DFT results

compound  symmetry  system  theory  remark  result
Ga5 In1 S2 Te4  #8  -  PET-OMAD-S+D3(BJ) (machine-learned potential)  -  heat of formation -0.36 eV per atom
Si1 Te3 Y1  -  neutral Si vacancy in a sheet, 40-atom supercell  r2SCAN  -  E_vac − EF 5.91 eV
Br5 Cs1 In1 Rb1  #47  -  LDA  -  calculated VBM–CBM gap 1.71 eV
Ag1 Cu1 F6  #148  (101̄0)-oriented surface, 4.5 Å thick layer  vdW-DF-C09  doubtful: it includes the strain energy of another functional's geometry  E_surf 0.57 J/m^2
Hg1 K2 P2 Rb2  #166  Ag substituting for Hg, 1/4 substitution  r2SCAN  -  net μ_spin per cell 1 μB; highest spin magnetic moment among all atomic sites 0.204 μB
Rh3 Ta1  -  film with its surfaces parallel to the (111) planes, about 11 Å thick, with zinc in place of the outermost rhodium  HSE06  -  calculated VBM–CBM gap 0.00 eV
Cs3 O4 Re1  #121  (100)-oriented surface, 13.4 Å thick layer  r2SCAN  -  E_surf 0.28 J/m^2
HfTe2Cl2  C2/m  (110) surface, 10.7 Å film  WC  doubtful: it includes the strain energy of another functional's geometry  E_surf 0.10 J/m^2
Co1 Pd2 Pt2  #139  (110)-oriented surface, 5.7 Å thick layer  PBEsol  -  DOS within ~0.2 eV of EF 1.469 states/eV per atom; spin polarisation in the vicinity of the Fermi level -26.63 %; highest spin magnetic moment among all atomic sites 2.071 μB
Fe1 S1 Se1  #14  (010)-oriented surface, 5.5 Å thick layer  HSE06  -  E_surf 1.09 J/m^2
Al1 Mg1 Zr2  #123  neutral Ar interstitial, pure-element reservoirs, 36-atom supercell  r2SCAN+SOC  doubtful: it includes the strain energy of another functional's geometry  E_f 5.62 eV
Ba1 Se4 Sn2 Sr1  #10  P substituting for Se (next to 1 Ba, 3 Sn and 2 Sr), 1/16 substitution  r2SCAN-L  doubtful: it includes the strain energy of another functional's geometry  substitutional energy 2.01 eV
Au1 Mg2 Sr1  #63  K substituting for Sr, 1/8 substitution  r2SCAN+SOC  doubtful: it includes the strain energy of another functional's geometry  substitutional energy 1.16 eV
Mg4 Sr1 Y3  #123  Ag substituting for Mg, 1/16 substitution  r2SCAN+SOC  -  DOS within ~0.4 eV of EF 0.902 states/eV per atom
MoGeSi  P4/mmm  (110) surface, 4.6 Å film  HSE06  -  DOS within ~0.2 eV of EF 0.403 states/eV per atom
Cu1 Ni1 Ti4  #123  -  PBEsol  -  C33 174.8 GPa; C44 90.51 GPa; VRH Poisson's ratio 0.311; polycrystalline longitudinal sound velocity 6.184 km s⁻¹; transverse wave speed cT in a polycrystalline solid 3.241 km s⁻¹; θD from elastic constants 442.8 K
Ba1 Ga6 Ni4  #187  neutral H interstitial, 33-atom supercell  r2SCAN  -  DOS within ~0.4 eV of EF 0.379 states/eV per atom
Ag3 Au4 Sn2  #12  (110)-oriented surface, 7.7 Å thick layer  HSE06  -  DOS within ~0.2 eV of EF 0.259 states/eV per atom
Ca2 Ge3 Mg1 Zn4  #115  neutral Ca vacancy, pure-element reservoirs, 30-atom supercell  HSE06  doubtful: it includes the strain energy of another functional's geometry  E_f 2.72 eV
Al1 B4 Ga1 Ge2 Hf8  #44  -  PET-OMat-S (machine-learned potential)  -  mean atomic volume 17.5 Å3/atom
ScVO3  Pnma  -  WC  -  net spin moment 0.40 μ_B/atom
As1 In6 Sb5  #38  neutral In on the Sb site (next to 6 In and 2 Sb), 24-atom supercell  PBEsol  -  DOS within ~0.4 eV of EF 0.392 states/eV per atom
Al3 As4 Ga2 P1  #44  -  r2SCAN  -  electron band mass 0.18 mₑ
La2 Pd1 Si3  #69  Y substituting for La (next to 4 Pd and 8 Si), 1/8 substitution  HSE06  -  substitutional energy 0.10 eV
Al2 Co2 Ni3  #12  (100)-oriented surface, 7.5 Å thick layer  HSE06  -  calculated VBM–CBM gap 0.00 eV
Ba1 Ge1 Ni1  #64  (001)-oriented surface, 3.9 Å thick layer  r2SCAN+rVV10  -  ionisation energy 4.33 eV
As2 La1 Pt2 Sr1  #164  (112̄0)-oriented surface, 8.6 Å thick layer  BEEF-vdW  -  E_vac − EF 4.15 eV
Ba1 Cl1 N1 Sr1  #160  (112̄0)-oriented surface, 11.8 Å thick layer  HSE12s  -  ionisation energy 2.80 eV
SrRhGa  P4/nmm  (101) surface, 11.2 Å film  r2SCAN+SOC  doubtful: it includes the strain energy of another functional's geometry  E_surf 1.06 J/m^2
Ba2 Sn1 Te3  #15  (001)-oriented surface, 18.1 Å thick layer  r2SCAN  -  ionisation energy 4.05 eV
Co1 Ge1 Ti1  #157  Bi substituting for Co, 1/9 substitution  r2SCAN  doubtful: the cells may be in different spin or electronic states, so their differences needn't come from the stated change  DOS within ~0.4 eV of EF 0.559 states/eV per atom; spin polarisation in the vicinity of the Fermi level 9.40 %; net μ_spin per cell 5.345 μB; highest spin magnetic moment among all atomic sites 1.137 μB
Ag1 Al3 Ti1  #160  neutral Al on the Ti site, 35-atom supercell  r2SCAN  -  average outward movement of the atoms coordinating the defect site 0.042 Å; largest displacement of a host atom 0.075 Å